First-principles data

CaNiO3 (R-3c) / r2SCAN meta-GGA / enthalpy of formation -1.8 eV per atom
BaSb2O6 (P-31m) / r2SCAN+rVV10 / enthalpy of formation -2.1 eV per atom
LiLa6Al3Se14 (P3) / r2SCAN meta-GGA / enthalpy of formation -1.9 eV per atom
NaCdTa2S4 (R-3m) / r2SCAN meta-GGA / enthalpy of formation -1.2 eV per atom
wurtzite ZnTe / HSE06 hybrid DFT / enthalpy of formation -0.6 eV per atom [observed: ZnTe (zincblende (B3), F-43m): formation enthalpy -120 kJ/mol (298 K)]
BiScO3 (R3m) / r2SCAN meta-GGA / enthalpy of formation -2.5 eV per atom
YZn2Ge2 (P-3m1) / r2SCAN meta-GGA / enthalpy of formation -0.4 eV per atom
PbBeF4 (I41/a) / r2SCAN meta-GGA / enthalpy of formation -3.1 eV per atom
Y3Ru4Zn2Sn5 (Immm) / r2SCAN meta-GGA / enthalpy of formation -0.4 eV per atom
SrIrH7 (Cmcm) / r2SCAN+rVV10 / enthalpy of formation -0.4 eV per atom
HgIn2Se4 (I-4) / r2SCAN meta-GGA / enthalpy of formation -0.6 eV per atom
RbPtAs (P213) / r2SCAN meta-GGA / enthalpy of formation -0.6 eV per atom
RaGe2Br6 (R3) / r2SCAN+rVV10 / enthalpy of formation -1.1 eV per atom
Pd5GaPb (P4/mmm) / r2SCAN meta-GGA / enthalpy of formation -0.4 eV per atom
SrGa2P2 (P63/mmc) / r2SCAN meta-GGA / enthalpy of formation -0.8 eV per atom
Sr2PtN (Cmcm) / rev-vdW-DF2 / enthalpy of formation -0.6 eV per atom